{"compound": "cubic aluminum nitride", "space_group": "#216", "system": "nitrogen interstitial (Nᵢ), optimal growth conditions for forming the defect", "method": "r2SCAN with HSE06 band edges", "remark": "further charges may be stable", "formation energy in the +3 charge state with the Fermi level at the valence band maximum [eV]": 2.79, "formation energy in the +2 charge state with the Fermi level at the valence band maximum [eV]": 2.82, "formation energy in the +1 charge state with the Fermi level at the valence band maximum [eV]": 3.52, "formation energy in the 0 charge state with the Fermi level at the valence band maximum [eV]": 5.96, "formation energy in the -1 charge state with the Fermi level at the valence band maximum [eV]": 9.14}
{"compound": "monoclinic AgK₂As₃Se₆", "space_group": "#14", "system": "arsenic-on-silver antisite (As_{Ag}), optimal growth conditions for forming the defect", "method": "r2SCAN+rVV10 with HSE06 band edges", "remark": "further charges may be stable", "ΔH_f (E_F = E_VBM + E_g/2) [eV]": 1.11}
{"compound": "pseudobrookite magnesium dititanate", "system": "vacancy on the titanium sublattice (V_{Ti}), optimal growth conditions for forming the defect", "method": "r2SCAN with HSE06 band edges", "remark": "further charges may be stable", "formation energy in the -4 charge state with the Fermi level at the valence band maximum [eV]": 14.83}
{"compound": "KMo6S8", "space_group": "R-3", "system": "(10-11) surface, ending in K over S", "method": "r2SCAN meta-GGA", "vacuum work function [eV]": 2.98}
{"compound": "(001)-oriented orthorhombic CuLaBaS₃ surface", "space_group": "#62", "system": "top layer Cu, then S, from the bulk band edges", "method": "r2SCAN meta-GGA", "electron affinity [eV]": 3.40}
{"compound": "(110)-oriented orthorhombic strontium bismuth tantalate surface", "space_group": "#36", "system": "top layer BiO, then O, from the bulk band edges", "method": "HSE06 hybrid DFT", "IP [eV]": 7.40}
{"compound": "(001)-oriented tetragonal RuMnV₂ surface", "space_group": "#123", "system": "top layer half a plane of Ru, then V", "method": "r2SCAN meta-GGA", "Δz of surface Ru (positive away from the slab center) [angstrom]": -0.33}
{"compound": "(011̄5)-oriented 3R-copper scandium oxide surface", "system": "top layer half a plane of Cu, then ScO₂, from the bulk band edges", "method": "HSE06 hybrid DFT", "IP [eV]": 5.16}
{"compound": "tetragonal Al₂BaTe₄", "space_group": "#125", "system": "barium interstitial (Baᵢ), optimal growth conditions for forming the defect", "method": "r2SCAN+rVV10 with HSE06 band edges", "remark": "further charges may be stable", "ΔH_f (E_F = E_VBM + E_g/2) [eV]": 0.52}
{"compound": "Rb4Mg3H10", "space_group": "Cmce", "system": "interstitial Mg", "method": "DD-RSH-CAM", "remark": "further charges may be stable", "transition level ε(2+/+) measured from the VBM [eV]": 4.00, "transition level ε(2+/+) measured down from the CBM [eV]": 2.06, "transition level ε(+/0) measured from the VBM [eV]": 4.02, "transition level ε(+/0) measured down from the CBM [eV]": 2.04}
{"compound": "(101)-oriented tetragonal Rh₂NdSi₂ surface", "space_group": "#139", "system": "top layer half a plane of Nd, then Rh", "method": "r2SCAN meta-GGA", "vacuum work function [eV]": 2.91}
{"compound": "orthorhombic BaTe₂O₆", "space_group": "#63", "system": "vacancy on the barium sublattice (V_{Ba}), optimal growth conditions for forming the defect", "method": "r2SCAN with HSE06 band edges", "remark": "further charges may be stable", "formation energy in the +2 charge state with the Fermi level at the valence band maximum [eV]": 2.15, "formation energy in the +1 charge state with the Fermi level at the valence band maximum [eV]": 2.82, "formation energy in the 0 charge state with the Fermi level at the valence band maximum [eV]": 3.52, "formation energy in the -1 charge state with the Fermi level at the valence band maximum [eV]": 4.48, "formation energy in the -2 charge state with the Fermi level at the valence band maximum [eV]": 5.51}
{"compound": "wadeite (ZrK₂Si₃O₉)", "system": "vacancy on the oxygen sublattice (V_{O}), 6h site at (0.48, 0.39, 0.25)", "method": "DD-RSH-CAM", "transition level ε(2+/0) measured from the VBM [eV]": 4.89, "transition level ε(2+/0) measured down from the CBM [eV]": 4.24, "transition level ε(0/-) measured from the VBM [eV]": 8.73, "transition level ε(0/-) measured down from the CBM [eV]": 0.40, "transition level ε(-/2-) measured from the VBM [eV]": 8.93, "transition level ε(-/2-) measured down from the CBM [eV]": 0.19}
{"compound": "NbSi", "space_group": "Cmcm", "system": "(001) surface, ending in NbSi over NbSi", "method": "r2SCAN meta-GGA", "E_surf [J/m^2]": 1.98}
{"compound": "orthorhombic ZnAg₂SiS₄", "space_group": "#31", "system": "vacancy on the silicon sublattice (V_{Si})", "method": "r2SCAN with HSE06 band edges", "transition level ε(2+/+) measured from the VBM [eV]": 0.47, "transition level ε(2+/+) measured down from the CBM [eV]": 2.07, "transition level ε(-/2-) measured from the VBM [eV]": 1.45, "transition level ε(-/2-) measured down from the CBM [eV]": 1.09, "transition level ε(2-/4-) measured from the VBM [eV]": 2.39, "transition level ε(2-/4-) measured down from the CBM [eV]": 0.15}
{"compound": "(101̄1)-oriented hexagonal sodium peroxide surface", "space_group": "#189", "system": "top layer half a plane of Na, then Na and O", "method": "r2SCAN meta-GGA", "Δz of surface Na (positive away from the slab center) [angstrom]": -0.03}